Calculated properties

Crystal  Symmetry  Theory  Result
GaAl4Sb5  Imm2  GGA-PBEsol  unit-cell parameter a 4.360 Å; lattice parameter b 21.77 Å; unit cell dimension c 6.151 Å; density ρ 4.473 g/cm^3; average nearest-neighbor distance ⟨d$_{NN}$⟩ 2.662 Å; smallest first-neighbour distance of gallium 2.651 Å
ReRh  P4/mmm, no. 123  PET-OMAD-S (machine-learned potential)  E$_f$ -0.08 eV atom⁻¹